| compound | space group | system | theory | remark | result |
|---|---|---|---|---|---|
| baddeleyite-type hafnium dioxide | - | aluminum–vacancy defect pair (Al$_{\mathrm{Hf}}$–V$_{\mathrm{O}}$) | HSE | - | binding energy of the complex for Fermi energy at mid-gap (positive if bound) 1.26 eV; binding energy of the complex for Fermi energy at the conduction band edge (positive if bound) -0.26 eV; binding energy of the complex for neutral pair from neutral constituents (positive if bound) 3.79 eV |
| monoclinic zirconium oxide | P2$_{1}$/c | nitrogen–niobium defect pair (N$_{\mathrm{O}}$–Nb$_{\mathrm{Zr}}$) | HSE | N_O–Nb_Zr(+5) may not be converged | binding energy of the complex for N$_{\mathrm{O}}^{••••}$ + Nb$_{\mathrm{Zr}}^{•}$ -> (N$_{\mathrm{O}}$-Nb$_{\mathrm{Zr}}$)$^{•••••}$ (positive if bound) -0.49 eV |